{"formula": "AuAg", "sg": "P-6m2", "xc": "PBE", "density ρ [g/cm3]": 14.08, "⟨dNN⟩ [Å]": 2.927, "lattice constant a [Å]": 2.927, "lattice constant c [Å]": 4.847, "smallest separation between any gold atom and another atom [Å]": 2.927}
{"formula": "LiCuO", "sg": "Cmme", "xc": "PBE", "density ρ [g/cm3]": 3.757, "⟨dNN⟩ [Å]": 1.840, "lattice constant a [Å]": 5.681, "cell length b [Å]": 6.096, "lattice constant c [Å]": 4.415, "mean Li-site bond distance (CN = 2) [Å]": 1.836}
{"formula": "CoSnS3", "sg": "R3c", "case": "AFM stacking of FM (0001) layers", "xc": "PBE", "density ρ [g/cm3]": 4.999, "⟨dNN⟩ [Å]": 2.356}
{"formula": "Hg3SSe2", "sg": "Imm2", "xc": "PBEsol", "density ρ [g/cm3]": 7.881, "⟨dNN⟩ [Å]": 2.587, "lattice constant a [Å]": 4.284, "cell length b [Å]": 12.87, "lattice constant c [Å]": 6.054, "mean Hg-site bond distance (CN = 4) [Å]": 2.625}
{"formula": "zincblende SiGe", "xc": "LDA", "density ρ [g/cm3]": 4.025, "⟨dNN⟩ [Å]": 2.381, "lattice constant a [Å]": 5.498, "mean Si-site bond distance (CN = 4) [Å]": 2.381}
{"formula": "InGa2SbAs2", "sg": "P3m1", "xc": "PBE", "density ρ [g/cm3]": 5.224, "⟨dNN⟩ [Å]": 2.572, "lattice constant a [Å]": 4.287, "lattice constant c [Å]": 10.50, "mean Sb-site bond distance (CN = 4) [Å]": 2.662}
{"formula": "YSc2Al2N5", "sg": "R-3m", "xc": "PBEsol", "density ρ [g/cm3]": 4.729, "⟨dNN⟩ [Å]": 2.171, "lattice constant a [Å]": 3.123, "lattice constant c [Å]": 37.77, "mean Al-site bond distance (CN = 6) [Å]": 2.123}
{"formula": "IrNiSi2", "sg": "Pmn21", "xc": "r2SCAN", "density ρ [g/cm3]": 9.626, "⟨dNN⟩ [Å]": 2.349, "lattice constant a [Å]": 3.449, "cell length b [Å]": 5.224, "lattice constant c [Å]": 5.880, "mean Ir-site bond distance (CN = 6) [Å]": 2.417}